Simulation summary

[DFT-PBEsol] SrRuCoAs2 (space group I-4m2): B0 = 89 GPa